Simulation summary

ordered InGa$_{0.5}$Al$_{0.5}$S$_{3}$ in P$\bar{6}$m2
functional: LDA
volume: 20.2 Å³ per atom

Na$_{2}$Cu$_{2}$TeO$_{6}$ in C2/m, +0.5% [001] uniaxial strain
functional: PBEsol
longest distance from Cu to its first shell of neighbours: 1.981 Å
mean transverse strain: -0.063 %

GdCo$_{4}$P$_{12}$ in Im$\bar{3}$
functional: PBE+U
net moment: 0.47 μB per atom

ordered W$_{0.5}$Mo$_{0.5}$ in Cmmm
functional: MS2
density of states within about 0.2 eV of the Fermi level: 0.513 states/eV per atom
mean Fermi velocity: 7.790 10⁵ m/s

YGa$_{4}$AlN$_{6}$ in P3m1
functional: PW91
computed band gap: 1.84 eV

BiSbSe$_{2}$Te in P2/m
functional: rev-vdW-DF2
hole mass (harmonic mean over directions): 0.152 m_e

rock-salt HfN in Fm$\bar{3}$m
functional: PBE
density of states within about 0.2 eV of the Fermi level: 0.314 states/eV per atom
mean Fermi velocity: 10.63 10⁵ m/s

ordered Ga$_{0.375}$Al$_{0.625}$As in P3m1, under biaxial strain of -1.2% in the (11$\bar{2}$0) plane
functional: r2SCAN
computed smallest direct gap: 1.224 eV

TaCrN$_{2}$ in P4/mmm, under biaxial strain of +1.5% in the (001) plane
functional: SevenNet-l3i5 (machine-learned potential)
volume: 10.2 Å³ per atom

MgZn$_{2}$S$_{3}$ in P3m1
functional: PBE
volume: 21.2 Å³ per atom

GaBNP in P3m1, pressure: 4 GPa
functional: vdW-DF-C09
volume: 12.2 Å³ per atom

AuIn4 in Ccce
functional: LDA
density of states within about 0.2 eV of the Fermi level: 0.365 states/eV per atom

ordered Ge$_{0.375}$Si$_{0.625}$ in Amm2, under biaxial strain of +3% in the (001) plane
functional: CHGNet 0.3.0 (machine-learned potential)
volume: 22.0 Å³ per atom

Rh$_{2}$Sn in Pnma, -1% [010] uniaxial strain
functional: PBE
density of states within about 0.4 eV of the Fermi level: 0.765 states/eV per atom
energy relative to the unstrained cell: 0.369 meV/atom
uniaxial stress, positive in tension: -0.853 GPa

SnSSe, atomically thin sheet
functional: PBEsol
remark: doubtful
electron affinity: 5.39 eV

MoReSe$_{4}$ in P$\bar{6}$m2
functional: rev-vdW-DF2
volume: 20.2 Å³ per atom